First-principles data

HSE06+D3(BJ) predicts that C₈H₂₂N₂O₂₀ (P1̄) (at a pressure of 3 GPa) (remark: doubtful) has a directionally averaged hole effective mass (harmonic mean) of 2.425 mₑ.

GGA-PBEsol gives Am2 Br1 Cl1 O2 (P4mm) a total magnetic moment per atom of 2.00 Bohr magnetons per atom.

HISS gives C1 Mn2 (P6₃/mmc) a B0 of 350 GPa.

PET-MAD-S 1.6 (machine-learned potential) gives RaMgAsH (P3m1) an average volume per atom of 24.5 Å3/atom.

HSE06 hybrid DFT predicts that cobalt(II) oxide (F4̄3m) (up-up-down-down spin configuration) (remark: doubtful) has a calculated electronic band gap of 2.20 eV.

r2SCAN meta-GGA gives As4 Ga1 In7 P4 (Pm) a ⟨dNN⟩ (P site, 4-fold coordination) of 2.549 Å.

GGA-PBEsol gives Cr1 Cu7 (Fm3̄m) a heat of formation of 0.14 eV atom⁻¹.

PBEsol+DMFT gives Ba1 Pd2 Si1 (P6₃/mmc) (in the BaCu₂Si lattice) a maximum PM-phase persistent d-shell moment of 0.019 μB, a largest instantaneous d-electron local moment of 0.629 μB and a ratio of the quasiparticle effective mass to the band mass of 1.007.

vdW-DF-cx gives C1 Zn4 (Pm3̄m) a B0 of 106 GPa.

DFT-LDA gives Cu2 Ni7 (P3̄1m) an electronic density of states near the Fermi level (within about 0.2 eV) of 1.566 states/eV per atom, a spin polarization P close to the Fermi level of -70.06 % and a largest on-site spin moment of 0.503 μB.

r2SCAN meta-GGA gives Bi2 C4 Li6 O16 S1 (Fd3̄) a density of 4.129 g cm⁻³, a mean distance to the closest neighbouring atom of 1.568 Å, a lattice parameter along the a axis of 13.68 Å and a ⟨dNN⟩ (Li site, 6-fold coordination) of 2.222 Å.

DFT-LDA predicts that HfH2S2 (C2/m) (on the lattice of HfH2Se2) (remark: doubtful) has a conduction-band effective mass of 0.71 mₑ.

rev-vdW-DF2 gives Ga6 S3 Se2 Te1 (P3m1) (+1% strain applied along the [11̄00] axis) an average volume per atom of 24.3 Å3/atom.

r2SCAN+rVV10 gives Nb3 Pd4 Si4 (Immm) (in the Zr₃Pd₄Si₄ lattice) an electronic density of states near the Fermi level (within about 0.4 eV) of 0.546 states/eV per atom.

rMS-RPBEl gives Ge4 Ni1 Zr1 (P4/mmm) (-2% biaxial strain parallel to (001)) an electronic density of states near the Fermi level (within about 0.2 eV) of 0.401 states/eV per atom.

r2SCAN+D3(BJ) predicts that C18H10Br2N2O4 (P21/c) (remark: doubtful: the cell's symmetry or starting geometry may have kept it from a lower structure) has a minimum optical phonon frequency ω_min at the Γ point (imaginary modes negative) of 28.84 cm⁻¹.

GGA-PBEsol gives Al3 Co3 Li3 Nb2 Ta1 (Imm2) (ordered Imm2 structure with 100% unlike-atom pairs) a calculated electronic band gap of 0.61 eV.

DFT-LDA predicts that As1 In2 Sb1 (P4̄m2) (+0.5% strain applied along the [110] axis) has an E(ε) − E(0) of 0.061 meV atom⁻¹ and a uniaxial tensile stress (negative in compression) of 0.166 GPa.

GGA-PBEsol predicts that Cd1 Na6 Sn2 (C2/m) (at a pressure of 6 GPa) has a calculated electronic band gap of 0.00 eV.

GGA-PBEsol gives Cu6 O8 Pb1 (Fm3̄m) (at a pressure of 6 GPa) an electronic density of states near the Fermi level (within about 0.4 eV) of 0.418 states/eV per atom.

PET-OMat-S (machine-learned potential) predicts that C1 Cu1 Y1 (P4₂/mmc) has a heat of formation of -0.22 eV atom⁻¹.

r2SCAN meta-GGA predicts that C5 Cu1 Fe1 N6 O1 (I4mm) has a lattice parameter along the a axis of 7.085 Å, a lattice parameter c of 10.89 Å, a density of 1.697 g cm⁻³ and a mean distance to the closest neighbouring atom of 1.250 Å.

r2SCAN meta-GGA predicts that Al1 As1 In3 N3 (Pm) (+1.2% biaxial strain parallel to (100)) has a lattice parameter along the a axis of 5.829 Å, a unit cell dimension b of 3.713 Å, a lattice parameter c of 6.355 Å, a density of 5.898 g cm⁻³, a mean distance to the closest neighbouring atom of 2.103 Å and a shortest bond length from As to its first coordination sphere of 2.396 Å.

HSE06 hybrid DFT predicts that Bi1 Na1 O6 Pb2 (C2/m) has a ⟨dNN⟩ (Pb site, 5-fold coordination) of 2.146 Å.